DFT results

## near-interface C–H complex (C on the Si site) in HfO₂/Si(001), depth 3.2 Å in the Si, upper (001) face against HfO₂, interface 1
HSE06 hybrid DFT results
remark: one site in one model; this method missed its lab check
isotropic 29Si hyperfine parameter at the most spin-polarized atom in charge state 0: -104.3 MHz

## Zn₂SnO₄ (P₄₁₂₂), with 6.25% of Zn replaced by Mo (1.5 × 10^21 cm^-3), neutral impurity under periodic boundary conditions, site surrounded by 6 O, cell held at the undoped r2SCAN lattice, without spin-orbit coupling
LAK on r²SCAN geometries results
remark: not checked against measurements
electron–dopant scattering potential (rms matrix element × cell volume) for states 0.81 Å⁻¹ apart and 1.69 eV from the band edge: 10 eV Å³

## reaction ZrCp2* + H* → Zr(Cp)* + CpH* on Al-terminated D023-ZrAl3(110)
harmonic transition-state theory on RPBE//rev-vdW-DF2 results
remark: the path may rise further; only an estimate, as no saddle converged
log10(kf/s⁻¹) at 200 °C, per site at unit coverages: 1.9
log10(kf/s⁻¹) at 300 °C, per site at unit coverages: 3.8
log10(kf/s⁻¹) at 400 °C, per site at unit coverages: 5.1
log₁₀(k_−1/s⁻¹), reverse step, per site with θ = 1 for each reacting adsorbate, T = 300 °C: -0.2

## monoclinic ZrO2 [P21/c], Os on Zr's site, charge +3, spin 1/2, about C1 symmetry, nucleus: O with 1 Os at 2.11 Å, 3 Zr at 2.22 to 2.35 Å and 2 O at 2.34 to 2.39 Å, 2.11 Å from the atom with the most spin
HSE06 hybrid DFT results
principal component of A(¹⁷O) with the smallest absolute value: 0.82 MHz
intermediate-magnitude principal value of the ¹⁷O hyperfine tensor: -3.24 MHz
oxygen-17 hyperfine interaction tensor eigenvalue farthest from zero: 8.95 MHz
A_iso^core(¹⁷O): -1.67 MHz

## single Si vacancy in the near-interface region of Si₃N₄ on (001)-oriented Si, depth 1.2 Å in Si (interface 1), 2 N + 2 Si coordination
HISS results
remark: one site in one model; the defect moves or rebonds away from this site; includes a wider rearrangement of the stack; its rebonding leaves an atom further out short of a bond; the same calculation in HSE06 missed its lab check
ε(0/-1) − E_VBM, Si: 1.20 eV

## Ge at the coincidence-site-lattice (CSL) interface of Cu(111) and trigonal Ta₂N(0001) with Ta termination, interfacial solute density of one atom per 0.72 nm², 13:9 surface cells in coincidence at 13.9°, Ta₂N side strained by -1.2% and -1.2%
RPBE results
remark: the same calculation in r2SCAN missed its lab check; an idealized interface, with no sites tried inside the Ta2N; the conductor would break within itself first
Δ(2γ_int) per solute atom in the Rice-Wang model, solute on the Ta₂N fracture surface (negative = embrittling): -0.77 eV

## amorphous In-Zn-O with In:Zn = 2:1, 21 O atoms (those within 4 Å of the defect) at an O vacancy holding two H (charge 0; as two H on metals; the missing O was bonded to 4 In; nearest metals In at 1.9 Å, In at 2.1 Å, In at 2.4 Å, In at 2.6 Å and In at 3.4 Å)
r2SCAN meta-GGA results
remark: not checked against measurements; a learned potential made the glass
initial-state ⟨EB(defect) − EB(no defect)⟩ for the O 1s level of the same atoms: 0.00 eV

## layered hexagonal AlN doped with 33.3 cat% Y, held flat, Al₃₂Y₁₆N₄₈ SQS supercell, one configuration, coherent with wurtzite (0001) at +2% biaxial strain
DFT-LDA results
remark: not checked against measurements
relative energy with respect to the wurtzite film: 202.6 meV per formula unit